Simulation summary

When a free pair of neutral rhenium and osmium atoms (lowest electronic state found, head-on collision, vs. center-of-mass energy) is calculated with scalar-relativistic CCSD(T) (remark: not checked against measurements; lacks spin-orbit coupling, which matters here; less sure, as one determinant describes the pair poorly), the distance of closest approach (at 1 eV) is 1.753 Å and the distance of closest approach (at 3 eV) is 1.698 Å.

When V_O near the interface of an amorphous Al2O3 layer on bixbyite In2O3(001) (4.0 Å into the amorphous Al2O3 from interface 1, at a site bonded to 3 Al, Fermi level at the VBM of bixbyite In2O3, against O2 molecules) is calculated with HISS (remark: one site in one model; not checked against measurements), the formation energy (charge +1) is 2.39 eV and the formation energy (charge 0) is 6.13 eV.

We ran PBE0-D3(BJ)//ωB97X-D3(BJ) on the abstraction reaction Al(CH3)2Cl + F → Al(CH2)(CH3)Cl + HF in the gas phase and found that its reaction enthalpy at 298 K is -146.6 kJ/mol.

We ran HSE06 on r2SCAN geometries on an O atom (neighbours Ga at 2.06 Å (which has 4 O), In at 2.18 Å (5 O), In at 2.18 Å (6 O), In at 2.21 Å (6 O); 3.72 Å from the defect) at an O vacancy holding one H (charge -1; as H on metal; the missing O was bonded to 4 In; nearest metals In at 2.0 Å, In at 2.5 Å, In at 2.5 Å, Ga at 2.7 Å and In at 3.2 Å) in amorphous 10:1:1 indium-gallium-zinc oxide (remark: such values missed their lab check; a learned potential made the glass; it may ionize in a larger cell; metals trap two of the electrons, and in HSE06 such forms are almost never as stable as charge +1; includes a lasting rearrangement of the glass) and found that its quadrupole coupling C_Q of ¹⁷O is -2.00 MHz and its field-gradient asymmetry η is 0.47.

We ran rev-vdW-DF2 on the reaction Ti(CH3)2(Cp)* → Ti(CH3)2* + (Cp)* on Si/Ti-terminated Ti5Si3(0001) (remark: this method missed its lab check; the program warned about an electronic state; the saddle has no imaginary mode on a rigid slab; the barrier may be far too high, as the path may not begin at the reactant's lowest pose; an earlier saddle may be higher) and found that its activation barrier from the adsorbed reactant is 0.53 eV.

We ran HSE06 on r2SCAN+rVV10 geometries on gallium and lutetium co-doped AlN, hexagonal BN-like polymorph with planarity enforced, 8.33% and 8.33% of cation sites respectively (relaxed lattice parameters and positions (zero stress), one Al40Ga4Lu4N48 SQS, no configurational averaging) (remark: not checked against measurements) and found that its highest filled level relative to the wurtzite phase's (aligned at the anions) is 1.15 eV and its lowest empty level relative to the wurtzite phase's (aligned at the anions) is 0.20 eV.

We ran TASK on r2SCAN+rVV10 geometries on a ferroelectric Pca2_1 HfO2(001) film sandwiched between Hf-terminated HfN(111) electrodes under short-circuit conditions (8 cation layers, rock-salt HfN strained to match the film, abrupt interfaces, single domain, polarization referenced to cubic fluorite) (remark: not checked against measurements; the electrode is strained by up to 5.8%) and found that its out-of-plane electric field in the film (negative if it opposes the polarization) is 4.2 MV/cm.

We ran r2SCAN meta-GGA on an O atom (bonded to 3 Ga at 1.85 to 1.96 Å) in non-crystalline Ga-Zn oxide of metal composition Ga:Zn = 5:1 (pristine structure from quench run 4) (remark: such values missed their lab check; a learned potential made the glass) and found that its quadrupole coupling C_Q of ¹⁷O is 5.11 MHz and its field-gradient asymmetry η is 0.41.

We ran r2SCAN+rVV10 on the reaction P-O + H2S → P-SH + H-O of one molecule with one P-O bond in phosphosilicate glass with one P to eight Si (modelled as Si32P4O74) (at one 1.58 Å bond picked for a low transition state, with the attacked P bonded to 4 O, and the leaving O to 1 P and 1 Si at an angle of 143° to the bond) (remark: the glass is a bond-switching model; the highest of 2 saddles; a higher saddle may lie on the way) and found that its calculated gap of the cell at Γ (at the transition state) is 4.89 eV.

We ran HSE06 hybrid DFT on a regular Si-Si bond with added 2 H near the interface of SiO2 on relaxed Si0.5Ge0.5(001) (0.7 Å into the Si0.5Ge0.5 from interface 2) (remark: one site in one model; this method missed its lab check) and found that its isotropic Si-29 hyperfine coupling of the atom with the most spin (charge state +1) is -356.6 MHz.

When a surface Hf atom (bonded to 4 F and 4 O; 2.2 Å below the adsorbate-free surface's top heavy atom) beside intact adsorbed W(CO)6 on HfO2(-111) (monoclinic, fluorinated, F coverage 18.3 nm⁻²) (surface concentration Γ = 0.76 nm⁻²) is calculated with r2SCAN ΔSCF on r2SCAN+rVV10 geometries (remark: its lab check passed, but had no case like this; the surface is metastable, as it has a lower form; its calibration, in a metal, may not carry over; a bond of the surface opens; less sure, as electrons probably drifted into a level that the hole pulls down; less sure for a transition metal in a compound), the core-level Hf 4f7/2 binding energy (from the vacuum level of the adsorbate-free surface, calibrated to one measured line) is 24.79 eV.

When gaseous NbCl5(C2H4) (name: pentachloro(ethylene)niobium) is calculated with G0W0@ωB97X-D3(BJ)//ωB97X-D3(BJ) (remark: not checked against measurements), the binding energy of occupied level 1 (counted from the highest, with levels of like energy grouped) is 10.8 eV, the binding energy of occupied level 2 (counted from the highest, with levels of like energy grouped) is 10.8 eV, the binding energy of occupied level 3 (counted from the highest, with levels of like energy grouped) is 11.5 eV, the binding energy of occupied level 4 (counted from the highest, with levels of like energy grouped) is 11.7 eV, the binding energy of occupied level 5 (counted from the highest, with levels of like energy grouped) is 12.8 eV and the binding energy of occupied level 6 (counted from the highest, with levels of like energy grouped) is 13.5 eV.

When Be on B's site next to a vacancy of N in h-BN (P63/mmc) (at the measured lattice, charge -1, spin 1/2, about C2v symmetry, nucleus: B with 3 N at 1.43 to 1.44 Å, 2.47 Å from the atom with the most spin) is calculated with PBEsol on HSE06 geometries, the isotropic ¹¹B hyperfine coupling a is 3.45 MHz, the axial ¹¹B hyperfine coupling b (A∥ = a + 2b) is 3.80 MHz, the quadrupole coupling eQVzz/h of ¹¹B is 3.26 MHz and the net spin on the atom (in its Voronoi cell) is 0.052 electrons.

When dissociative electron ionisation of isolated ScCl2(NiPr2) (products: ScCl2, rearranged NiPr2⁺, 2 e⁻) is calculated with r2SCAN-D4//ωB97X-D3(BJ) (remark: not checked against measurements), the thermochemical threshold energy at 0 K is 8.66 eV.

When a C atom (in C2H6Ga; bonded to 3 H and C) of the adsorbed product of the step O-GaEt2* → O-GaHEt* + CH2=CH2 (earlier: GaEt3 binds at O-H and loses Et as C2H6) on α-cristobalite SiO2(101) with 4.9 single silanols per nm² (coverage 0.61 per nm²) is calculated with r2SCAN on r2SCAN+rVV10 geometries (remark: the product may have lower forms), the Bader charge of C (ground state) is 0.12 e, the Bader charge of C (with the core hole, counting its charge) is -1.07 e and the adsorbate's gain of Bader electrons with the core hole (which overstates the charge transfer) is 0.08.

We ran LAK ΔSCF on r2SCAN geometries on an added N atom (bonded to 3 Ti at 2.07 to 2.26 Å and 2 Hf at 2.09 to 2.26 Å; 1.5 Å outside the electrode's outer plane that the polarization points towards) at interstitial N (1.5 Å outside the electrode's outer plane that the polarization points towards) in a stack of TiN(111)–orthorhombic Hf0.5Zr0.5O2–TiN(111) sandwich structure with its oxygen content raised by 5.6 atoms/nm² (remark: atoms' shifts narrowly missed their lab check; one small model of the interface; the oxide has a head-to-head domain wall; includes a wider rearrangement of the stack) and found that its core-level N 1s binding energy (from the Fermi level, calibrated to one measured line) is 397.18 eV and its core-level N 1s binding-energy shift (relative to the mean line inside the electrode without the defect) is 0.28 eV.